Calculated properties

Pt2Al3 (P-3m1), Pd substituting for Pt, 1 in 12 by DFT (r2SCAN) => density of states within about 0.4 eV of the Fermi energy 0.178 states/eV per atom
WTi₃C₄ (#166) by DFT (r2SCAN) => density of states within about 0.4 eV of the Fermi energy 0.259 states/eV per atom
Ti₂WN₃ (#12) by DFT (LDA) => density of states within about 0.4 eV of the Fermi energy 0.471 states/eV per atom
TaTi3 (Fm-3m) by DFT (LDA) => density of states within about 0.4 eV of the Fermi energy 1.834 states/eV per atom, maximum site-projected spin moment 0.000 μ_B
Mn₂GaAlSn₂ (#99), neutral V_Sn (next to 4 Al, 1 Ga and 4 Mn), 24-atom host supercell by DFT (r2SCAN) => density of states within about 0.4 eV of the Fermi energy 0.482 states/eV per atom, spin polarization near the Fermi level -30.54 %, total magnetic moment per cell 27 μ_B, maximum site-projected spin moment 3.553 μ_B
FeNi₂Ge (#123), Bi_Ge, 25% Bi-doped by r2SCAN+rVV10 (remark: not the ground state) => density of states within about 0.4 eV of the Fermi energy 0.620 states/eV per atom, spin polarization near the Fermi level -26.37 %, total magnetic moment per cell 13.34 μ_B, maximum site-projected spin moment 2.716 μ_B
LiScTaS4 (P2/m) by rev-vdW-DF2 => density of states within about 0.4 eV of the Fermi energy 0.273 states/eV per atom
HfSeTe (#156) by DFT (r2SCAN) => density of states within about 0.4 eV of the Fermi energy 0.163 states/eV per atom
TiGeSi (P21/c) by DFT (r2SCAN) => density of states within about 0.4 eV of the Fermi energy 0.322 states/eV per atom
ZrHfN2 (P4/mmm), neutral Hf-on-Zr antisite, 32-atom cell by DFT-PBEsol => density of states within about 0.4 eV of the Fermi energy 0.298 states/eV per atom
zeta′-Au₅Sn, neutral Sn_Au (next to 9 Au and 3 Sn), 24-atom host supercell by DFT (LDA) (remark: doubtful) => density of states within about 0.4 eV of the Fermi energy 0.304 states/eV per atom
TaMoS4, Fe substituting for Mo in a sheet, 25% Fe by MS2 (remark: doubtful) => density of states within about 0.4 eV of the Fermi energy 0.268 states/eV per atom
CaHfAs₂ (#166), -0.5% biaxial strain in the (0001) plane ({111} of the parent cubic lattice) by TPSS => density of states within about 0.4 eV of the Fermi energy 0.167 states/eV per atom
MgZn2-type HfAl₂ by DFT (LDA) => density of states within about 0.4 eV of the Fermi energy 0.363 states/eV per atom
NbMo₃Se₈ (#187), Sb_Nb, substitution level 1/4 by GFN1-xTB (tight binding) => density of states within about 0.4 eV of the Fermi energy 0.260 states/eV per atom
Pd₆Si₂Ge (#174) by DFT-PBE => density of states within about 0.4 eV of the Fermi energy 0.214 states/eV per atom
SnGe4Si (P3m1) by DFT-PBEsol => density of states within about 0.4 eV of the Fermi energy 0.085 states/eV per atom
ordered W₀.₈₇₅Mo₀.₁₂₅ (#200), Pb_Mo, 25% Pb-doped by DFT-PBEsol => density of states within about 0.4 eV of the Fermi energy 0.563 states/eV per atom
ZrCuSiP (#129), neutral Hᵢ, 32-atom host supercell by DFT-PBE => density of states within about 0.4 eV of the Fermi energy 0.198 states/eV per atom
RuO2 (Pa-3), neutral Ru vacancy, 24-atom cell by DFT-PBEsol => density of states within about 0.4 eV of the Fermi energy 0.624 states/eV per atom
Cu₂Al₃ (#164), neutral Cᵢ, 30-atom host supercell by DFT-PBE => density of states within about 0.4 eV of the Fermi energy 0.291 states/eV per atom
TiW₃Al₂C₂ (#164) by revTPSS => density of states within about 0.4 eV of the Fermi energy 0.452 states/eV per atom
NbWS₄ (#187), Ta_Nb, substitution level 1/4 by GFN1-xTB (tight binding) => density of states within about 0.4 eV of the Fermi energy 0.468 states/eV per atom
Si₃CGe₂ (#8) by rev-vdW-DF2 => density of states within about 0.4 eV of the Fermi energy 0.085 states/eV per atom
YPtCu4 (F-43m) by DFT (LDA) => density of states within about 0.4 eV of the Fermi energy 0.480 states/eV per atom
TaMoS₂Se₂ (#156), As_S (next to 3 Ta), substitution level 1/8 by rev-vdW-DF2 => density of states within about 0.4 eV of the Fermi energy 0.379 states/eV per atom
Ru2HgSi (P4/mmm) by DFT-PBE => density of states within about 0.4 eV of the Fermi energy 0.871 states/eV per atom
SrAg₂AlSb (#107), La_Sr, substitution level 1/5 by DFT (LDA) => density of states within about 0.4 eV of the Fermi energy 0.289 states/eV per atom
Ti₂MnFe (#123), Ru_Fe, +1.5% (001) epitaxial strain, dopant fraction 1/8 by DFT-PBE => density of states within about 0.4 eV of the Fermi energy 0.727 states/eV per atom, spin polarization near the Fermi level -36.42 %, total magnetic moment per cell 4.466 μ_B, maximum site-projected spin moment 0.836 μ_B
MoReS2Te2 (Imm2), neutral Te vacancy (next to 1 Mo and 2 Re), 24-atom cell by DFT-PBEsol => density of states within about 0.4 eV of the Fermi energy 0.395 states/eV per atom
SrCa₂Hg₃ (#164) by DFT-PBE => density of states within about 0.4 eV of the Fermi energy 0.617 states/eV per atom
TaNbAsP (#8), -0.75% biaxial strain in the (010) plane, indexed on the ordered cell by revPBE => density of states within about 0.4 eV of the Fermi energy 0.234 states/eV per atom